Calculated properties

Task: estimate the DFT (r2SCAN) result for Cu2MgSiS4 (I-42m).
Answer: distance to the next valence band 0.00 eV

Task: estimate the hybrid DFT (HSE06) result for Cs2PuSe2Cl2 (I4/mmm).
Answer: computed band gap 0.00 eV

Task: estimate the r2SCAN+U shifted to the HSE06 gap result for KNaUBr6 (P-31c).
Answer: refractive index at 589 nm (across c) 1.75 and refractive index at 589 nm (along c) 1.74

Task: estimate the DFT (r2SCAN) result for BaSrMg2 (Cm).
Answer: interband ε2 (3 eV) 5.7 and interband ε2 (5 eV) 1.9